DFT results

formula	symmetry	case	theory	work function [eV]
monoclinic TaSiC2(010) surface	Cm	8.1 Å film	HSEsol	3.97
hexagonal Nb2Cu3Al(10-10) surface	P6_3/mmc	8.5 Å film	r²SCAN+D3(BJ)	3.96